Calculated properties

Crystal & Case & Functional & Remark & Result \\
\hline
amorphous HfO₂ with 6.7 OH per 100 Å² of surface & tetrakis(ethylmethylamido)hafnium adsorbed on a full inhibitor layer of ethanol (bound by EtOH + OH* → C2H5O* + H2O; 5.9 per nm²), less one molecule per cell,, lateral cell area: 1.19 nm² & ωB97M-V//r2SCAN+rVV10 & not checked against measurements; crowded by its periodic images; one patch of a glass that a learned potential made & molecular adsorption energy (negative if bound) -1.14 eV \\
bare Ru(0001) surface & reaction Ru(EtCp)2 → C14H17Ru* + H* (by C-H scission; Ru(EtCp)2 = bis(ethylcyclopentadienyl)ruthenium) at a full inhibitor layer of (dimethylamino)dimethyl(octyl)silane (bound by SiMe2(nOct)(NMe2) → SiC12H28N* + ½ H2; 1.9 per nm²), lateral cell area: 1.57 nm² & optB88-vdW//r2SCAN+rVV10 & not checked against measurements & saddle-point energy relative to the isolated reactants 0.10 eV; activation barrier relative to the adsorbed state 1.45 eV; ΔE_TS, inhibited minus uninhibited surface, each at its best site 1.77 eV; final-state energy with products adsorbed, relative to reactants at infinite separation -0.59 eV \\
amorphous Si₃N₄ film surface with NH₂ and NH site densities of 4.3 and 4.3 nm⁻², respectively & reaction Si(NCO)4 → SiC4N4O4* (in which the surface's Si-N bond parts), A = 1.16 nm², P = 10 Pa & transition-state theory on r2SCAN+rVV10 & this method missed its lab check on sticking probabilities; its edge-sharing tetrahedra may be unusually reactive; one patch of a glass that a learned potential made; the adsorbed and transition states count from slightly different forms of the surface; the product can fall back, so it assumes a further step that takes 1 s; the reference surface relaxed to a lower form; the slab has a lower form; the surface rearranged as it relaxed; with estimated vibrations & lg(r_net / s⁻¹) per site, competing pathways excluded, T = 150 °C -3.5; lg(r_net / s⁻¹) per site, competing pathways excluded, T = 250 °C -3.7; lg(r_net / s⁻¹) per site, competing pathways excluded, T = 350 °C -3.8; lg(r_net / s⁻¹) per site, competing pathways excluded, T = 450 °C -4.3 \\
bare Mo(110) surface & reaction C8H17S* → C8H16 + SH* at a full inhibitor layer of 1-octanethiol (bound by OctSH → C8H17S* + ½ H2; 5.9 per nm²), lateral cell area: 1.54 nm² & RPBE//r2SCAN+rVV10 & r2SCAN+rVV10 missed its lab check on layers' densities and losses; a higher saddle may lie on the way & reaction barrier 2.03 eV \\